{"formula": "Y2BiO2(103) [I4/mmm]/RbLaO2(10-14) [R-3m] Schottky contact, coincidence cell 2", "xc": "r²SCAN+rVV10 with HSE06 band edges", "remark": "this method failed a lab check: a barrier's change between two metals on one substrate", "electron barrier [eV]": 1.54, "hole barrier [eV]": 3.20}
{"formula": "ScNi2(111) [Fd-3m]/PrOCl(001) [P4/nmm] Schottky contact", "xc": "r²SCAN+rVV10 with HSE06 band edges", "remark": "this method failed a lab check: a barrier's change between two metals on one substrate; 4f levels left out", "electron barrier [eV]": 1.55, "hole barrier [eV]": 4.35}